1. Cu substituting for Ru at the coincidence interface of RuAl(110) with Si-terminated 3C-SiC(111), one solute atom per 1.64 nm², matched at 13:20 surface cells, rotated by 16.1°, SiC strained by 0.8% and -1.3%: DFT (r2SCAN) (remark: not checked against measurements; an idealized interface, with no sites tried inside the SiC; the host has moments that may be an artifact) free-surface segregation energy (substitutional, bulk RuAl reference, solute on the RuAl fracture face, negative = binding) -0.48 eV
2. S_Al substitutional defect at the coincidence-site interface of RuAl(110) and TiN(111) with N termination of TiN, one solute atom per 1.64 nm², matched at 13:21 surface cells, rotated by 11.3°, TiN strained by 1.7% and -1.2%: DFT (r2SCAN) (remark: not checked against measurements; an idealized interface, with no sites tried inside the TiN; the host has moments that may be an artifact) E_seg^surf for solute left on TiN after separation (reference: substitutional site in bulk RuAl, negative if bound) 2.37 eV